{"compound": "clean molybdenum (110) surface", "system": "ordered monolayer of the thiol C12H26S (R-SH → RS* + ½ H2, R = dodecyl), areal density 4.09 nm⁻², 2-molecule supercell", "method": "optB88-vdW on rev-vdW-DF2 geometries", "remark": "this kind of calculation missed its lab check; such changes were mostly too negative; noisy by about 0.05 eV", "WF shift vs. uncoated substrate [eV]": -1.90}
{"compound": "bare Cu(100)", "system": "ordered monolayer of the carboxylic acid C3H6O2 (R-COOH → RCOO* + ½ H2, R = ethyl), 4.51 molecules per nm², 2 per cell", "method": "rev-vdW-DF2", "remark": "this kind of calculation missed its lab check; such changes were mostly too negative", "WF shift vs. uncoated substrate [eV]": -0.84}
{"compound": "clean cobalt (0001) surface", "system": "ordered monolayer of the phosphonic acid C6H7O3P (R-PO(OH)2 → RPO3* + H2, R = phenyl), areal density 4.76 nm⁻², 2-molecule supercell", "method": "rev-vdW-DF2", "remark": "this kind of calculation missed its lab check; such changes were mostly too negative", "WF shift vs. uncoated substrate [eV]": -1.94}
{"compound": "clean tungsten (110) surface", "system": "ordered monolayer of the alcohol C12H26O (R-OH → RO* + ½ H2, R = dodecyl), areal density 4.72 nm⁻², 1-molecule supercell", "method": "optB88-vdW on rev-vdW-DF2 geometries", "remark": "this kind of calculation missed its lab check; such changes were mostly too negative; noisy by about 0.05 eV", "WF shift vs. uncoated substrate [eV]": -2.36}
{"compound": "clean gold (111) surface", "system": "ordered monolayer of the thiol C10H5F17S (R-SH → RS* + ½ H2, R = 1H,1H,2H,2H-perfluorodecyl), areal density 2.75 nm⁻², 1-molecule supercell", "method": "BEEF-vdW on rev-vdW-DF2 geometries", "remark": "this kind of calculation missed its lab check; without the metal adatoms that real thiolates bind; such changes were mostly too negative; without the herringbone reconstruction", "WF shift vs. uncoated substrate [eV]": -0.07}
{"compound": "bare (111) surface of Cu2O", "system": "ordered monolayer of the thiol C10H5F17S (R-SH → RS* + H*, R = 1H,1H,2H,2H-perfluorodecyl, H* on a surface anion), areal density 3.23 nm⁻², 1-molecule supercell", "method": "rev-vdW-DF2", "remark": "this kind of calculation missed its lab check; such changes were mostly too negative; a non-stoichiometric surface may be more stable; includes a rearrangement of the surface", "ΔΦ (vacuum level shift, no band bending) [eV]": -0.55}
{"compound": "4H-SiC(0001), with one OH on each top Si atom", "system": "ordered monolayer of the silanetriol C12H28O3Si (O-H* + R-Si(OH)3 → O-Si(OH)2R* + H2O, R = dodecyl), areal density 4.88 nm⁻², 2-molecule supercell", "method": "r2SCAN+rVV10 on rev-vdW-DF2 geometries", "remark": "this kind of calculation missed its lab check; on the hexagonally stacked one of this polytype's two terraces; such changes were mostly too negative; the silanes aren't cross-linked", "ΔΦ (vacuum level shift, no band bending) [eV]": -0.01}
{"compound": "clean anatase TiO2(101) surface", "system": "ordered monolayer of the alcohol C12H26O (R-OH → RO* + H*, R = dodecyl, H* on a surface anion), areal density 5.17 nm⁻², 2-molecule supercell", "method": "r2SCAN+rVV10 on rev-vdW-DF2 geometries", "remark": "this kind of calculation missed its lab check; such changes were mostly too negative; protons moved, so the layer isn't quite the equation's product", "ΔΦ (vacuum level shift, no band bending) [eV]": -1.79}
{"compound": "(101) surface of α-cristobalite SiO2 with a single-silanol density of 4.9 nm⁻²", "system": "ordered monolayer of the silanetriol C11H24O3Si (O-H* + R-Si(OH)3 → O-Si(OH)2R* + H2O, R = undec-10-enyl), areal density 2.45 nm⁻², 1-molecule supercell", "method": "rev-vdW-DF2", "remark": "this kind of calculation missed its lab check; such changes were mostly too negative; the silanes aren't cross-linked", "ΔΦ (vacuum level shift, no band bending) [eV]": 0.15}
{"compound": "bare (0001) surface of α-Al2O3", "system": "ordered monolayer of the carboxylic acid C3H6O2 (R-COOH → RCOO* + H*, R = ethyl, H* on a surface anion), areal density 3.41 nm⁻², 2-molecule supercell", "method": "optB88-vdW on rev-vdW-DF2 geometries", "remark": "this kind of calculation missed its lab check; such changes were mostly too negative; a surface atom has sunk, which raises the work function, and another form may be as low", "ΔΦ (vacuum level shift, no band bending) [eV]": 0.36}
{"compound": "bare monoclinic HfO2(001) substrate", "system": "ordered monolayer of the phosphonic acid C18H39O3P (R-PO(OH)2 → RPO3H* + H*, R = octadecyl, H* on a surface anion), areal density 2.53 nm⁻², 2-molecule supercell", "method": "optB88-vdW on rev-vdW-DF2 geometries", "remark": "this kind of calculation missed its lab check; such changes were mostly too negative; protons moved, so the layer isn't quite the equation's product; includes a rearrangement of the surface", "ΔΦ (vacuum level shift, no band bending) [eV]": -1.19}
{"compound": "bare Ru(0001)", "system": "ordered monolayer of the phosphonic acid C6H7O3P (R-PO(OH)2 → RPO3* + H2, R = phenyl), 3.17 molecules per nm², 1 per cell", "method": "rev-vdW-DF2", "remark": "this kind of calculation missed its lab check; such changes were mostly too negative", "WF shift vs. uncoated substrate [eV]": -1.27}